First-principles data

## VTi2WC4, (11-20) slab, ca. 8 Å thick
LDA results
electronic density of states near the Fermi level (within about 0.2 eV): 0.413 states/eV per atom

## NdTe3 (space group #63), 2D sheet, 2 monolayers
rVV10 results
remark: doubtful
work function φ: 5.2 eV